Calculated properties

compound & space group & case & theory & remark & result \\
\hline
heavily P-doped 4H-SiC (P6_3mc) with 2.08% substitution on the Si sublattice (1.0×10²¹ cm⁻³) & - & dopants: neutral and periodic, site: quasi-cubic, neighbors: 4 C, lattice: undoped r2SCAN, site symmetry: 3m, SOC: off & TASK on r²SCAN geometries & not checked against measurements; another form is close in energy, and other methods may prefer it & shift of the valence band edge on doping (aligned at the host's cores) -0.036 eV; spectral weight kept by the valence band edge 99 %; share of the valence band edge on P 0.5 %; shift of the conduction band edge on doping (aligned at the host's cores) -0.065 eV; spectral weight kept by the conduction band edge 99 %; share of the conduction band edge on P 3.4 % \\
extra K atom in fluorosilicate glass (SiOF) with 7% F & - & in charge state +1, E$_{F}$ = (E$_{VBM}$ + E$_{CBM}$)/2, averaged over the most favourable site per cell & r2SCAN meta-GGA & not checked against measurements; the glass is a bond-switching model & solution energy (against bulk K) -2.55 eV; solution energy (against a free K atom) -3.40 eV \\
TS for inward diffusion of N at Cu(100) & - & N areal density 1.7 × 10¹⁴ cm⁻², lowest-energy subsurface site no deeper than 2.15 Å ↔ lowest-energy site at 2.15–4.3 Å depth & rev-vdW-DF2 & - & vibrational frequency of N in the fixed host (lower of two modes across the path) 365 cm⁻¹; vibrational frequency of N in the fixed host (higher of two modes across the path) 657 cm⁻¹ \\
cubic gallium antimonide & F$\bar{4}$3m, No. 216 & coherent twin boundary with (111) as the twin plane, rotational twin, 3% out-of-plane tensile strain, constant-stress energetics (work against the stress included) & LDA on r²SCAN geometries & not checked against measurements & fault energy 18.7 mJ/m² \\
the L12 Al3Sc(111) / 4 atomic planes of rock-salt TiN(001) / L12 Al3Sc(111) junction & - & listed from the bottom up, matched at 3:10:3 surface cells, strained by up to 2.3%, close-packed rows parallel, the two leads aligned & r2SCAN meta-GGA & an idealized interface & interlayer spacing (between the TiN and the upper Al3Sc) 2.56 Å; shortest N-Al distance (between the TiN and the upper Al3Sc) 2.08 Å; shortest N-Sc distance (between the TiN and the upper Al3Sc) 2.35 Å; shortest Ti-Al distance (between the TiN and the upper Al3Sc) 2.81 Å; shortest Ti-Sc distance (between the TiN and the upper Al3Sc) 3.02 Å \\
gas-phase reaction MoO2Cl → MoO2 + Cl & - & - & PBE0-D3(BJ) & - & reaction enthalpy at 298 K 441.4 kJ/mol; reaction entropy at 298 K and 1 bar 121 J/(mol K) \\
bare Co(0001) surface & - & reaction WCl5 → WCl4* + Cl*, slab cell with a surface area of 0.84 nm² & optB88-vdW//r²SCAN+rVV10 & not checked against measurements; its electronic state is in doubt & reaction energy (from the separated reactants to the adsorbed products, with the surface annealed) -4.18 eV \\
molecular H$_{2}$ at an interstitial site in a-InGaZnO$_{4}$ generated with a cooling rate of 3 K/ps & - & - & DD-PBE0 & a learned potential made the glass; not checked against measurements & standard deviation over sites beside voids of the lowest single-hop barrier (charge 0, from H2 to one H on metal and a hydroxyl) 0.25 eV; standard deviation over sites beside voids of the lowest single-hop barrier (charge 0, H2 moves to another place) 0.38 eV \\
gas-phase electron-impact dissociative ionization CrOBr$_{2}$ + e⁻ → Br⁺ + CrOBr + 2e⁻ & - & - & PBE0-D3(BJ)//ωB97X-D3(BJ) & not checked against measurements & thermochemical threshold energy at 0 K 14.74 eV \\
amorphous In-Ga-Zn-O (In:Ga:Zn = 2:2:1) & - & O atom (bonded to 1 In, 1 Ga and 2 Zn at 1.91 to 2.16 Å), pristine, quenched model 6 & r2SCAN meta-GGA & such values missed their lab check; a learned potential made the glass & quadrupole coupling C_Q of ¹⁷O 1.89 MHz; field-gradient asymmetry η 0.82 \\
cubic Sc2O3 & Ia-3 & Ge on Sc's site, on the 8a site with 6 O neighbours at a mean 2.12 Å & r²SCAN with HSE06 band edges & such peaks were too low in GaN; this method missed its lab check on levels & emission peak if radiative (hole capture at charge -1) 2.28 eV \\
the product complex of the gas-phase reaction MoOF4 + Si(CH3)(OSiH3)3 → MoO(CH3)F3 + SiF(OSiH3)3 & - & singlet; second reactant: a molecular model of a methyl; surface modeled: a low-k organosilicate & PBE0-D3(BJ)//ωB97X-D3(BJ) & not checked against measurements & enthalpy at 298 K relative to the separated reactants -54.6 kJ/mol \\
Si(100)-p(2×2) (clean, buckled dimers) & - & surface Si atom (bonded to 3 Si, and to Cl of the adsorbate; 0.3 Å below the adsorbate-free surface's top heavy atom; one of 3 alike) beside reacted InCl3 (split into In (on Si) and 3 × Cl (on Si)), at a coverage of 0.85/nm² & r²SCAN+rVV10 & other products may be lower & shortest bond length Si-Si 2.35 Å; longest bond length Si-Si 2.42 Å; bond length Si-Cl (to the adsorbate) 2.09 Å \\
gas-phase reaction CH3C(CH3)O → CH3CO + CH3 & - & - & a collision-limit estimate on ωB97M(2)//PBE0-D3(BJ) with Lindemann falloff & not checked against measurements & log10 of an upper bound on the rate constant in s⁻¹ (300 °C, in 100 Pa of N2) -13.5 \\
amorphous In-Ga-Zn-O (In:Ga:Zn = 3:1:1) & - & Zn atom (neighbours O at 1.93, 2.08, 2.12 and 2.12 Å; H at 1.78 Å; nearest metal In at 3.08 Å; 1.78 Å from the defect) at an O vacancy holding two H (charge 0; as two H on metals; the missing O was bonded to 2 In and 2 Zn; nearest metals Zn at 1.9 Å, In at 2.2 Å, Zn at 2.5 Å, In at 2.5 Å and Zn at 3.0 Å) & r2SCAN meta-GGA & not checked against measurements; a learned potential made the glass; with the core hole its sign may differ & initial-state Zn 1s binding-energy shift (relative to its element's mean in the defect-free film) 0.68 eV; initial-state Zn 1s binding-energy shift (relative to the same atom without the defect) 0.54 eV \\
second intermediate species formed when an aqueous HF$_{2}$⁻ ion breaks the silicon–oxygen bond of the SiO$_{2}$ model compound Si(OH)$_{3}$-OSiH$_{3}$ & - & 2 further explicit waters, etchant at 1 mol/L, associative path; at this point: adduct & B3LYP-D4/C-PCM & - & Si-O distance (bond to the leaving group) 1.888 Å; Si-F distance (new bond) 1.706 Å; angle between the new bond and the bond to the leaving group 176 degrees \\
gas-phase dissociative ionization e⁻ + GeMe3(OH) → GeMe3 + OH⁺ + 2 e⁻ & - & - & ωB97M-V//ωB97X-D3(BJ) & not checked against measurements & thermochemical threshold energy at 0 K 17.52 eV \\
the aqueous conversion of [Zn(C6H5O)(H2O)5]⁺ (octahedral, singlet, ligand bound by 1 phenolic O) to [Zn(C6H5O)(H2O)3]⁺ (tetrahedral, singlet, ligand bound by 1 phenolic O) & - & balanced by liquid water; ligand, in any protonation state: phenolate & r²SCAN-D4/SMD//B3LYP-D4 with no outer waters & not checked against measurements & standard Gibbs energy change at 25 °C 18.7 kJ/mol \\
SiH$_{3}$I on Si-terminated C54-TiSi$_{2}$(111) & - & - & rev-vdW-DF2 & this method missed its lab check on binding energies; a pose with a barely broken bond is lower; some starts fell apart, so it may be short-lived & harmonic free energy of adsorption at 10 Pa (200 °C) 0.77 eV; harmonic free energy of adsorption at 10 Pa (300 °C) 0.99 eV; harmonic free energy of adsorption at 10 Pa (400 °C) 1.21 eV \\
gas-phase reaction [Ga(OEt)]2 → 2 Ga(OEt) & - & - & a collision-limit estimate on ωB97M(2)//PBE0-D3(BJ) & not checked against measurements & log10 of an upper bound on the high-pressure rate constant in s⁻¹ (200 °C) 5.3; log10 of an upper bound on the high-pressure rate constant in s⁻¹ (300 °C) 7.7; log10 of an upper bound on the high-pressure rate constant in s⁻¹ (400 °C) 9.3 \\
adlayer of tmeda on Co/Si-terminated CoSi2(110) & - & 1.62 nm² cell, tmeda: tetramethylethylenediamine & rev-vdW-DF2 & - & work function (0.6 per nm²) 3.91 eV; mean Bader charge per adsorbate (0.6 per nm²) 0.13 e; work function (1.2 per nm²) 3.22 eV; mean Bader charge per adsorbate (1.2 per nm²) 0.05 e; work function (1.9 per nm²) 3.40 eV; mean Bader charge per adsorbate (1.9 per nm²) 0.02 e \\
CH$_{3}$C(CH)CH$_{3}$(ads) on Ru(0001) & - & - & RPBE//rev-vdW-DF2 & the same calculation in rev-vdW-DF2 missed its lab check & formation energy (against CH4(g) and H2(g)) 3.68 eV \\
orthorhombic lutetium monosilicide & Cmcm, No. 63 & single Lu self-diffusion hop by the vacancy mechanism, jump vector (-0.5, 0.22, -0.5) in fractional coordinates, jump length 3.58 Å & LAK + a wind-force scattering model & the same calculation in r2SCAN missed its lab check; its sign is often wrong in transition metals & electron-wind coefficient K, the wind's effective charge times the resistivity (negative if pushed along the electron flow) (current along the jump) -177 μΩ cm \\
monoclinic HfO2 & P21/c & interstitial B, charge -2, spin 1/2, about C1 symmetry, nucleus: O with 3 Hf at 2.02 to 2.13 Å, 2.68 Å from the atom with the most spin & r²SCAN on HSE06 geometries & this charge is never the stable one; in a test radical the isotropic part was over 25% off the all-electron value & isotropic ¹⁷O hyperfine coupling a -14.8 MHz; axial ¹⁷O hyperfine coupling b (A∥ = a + 2b) -4.66 MHz \\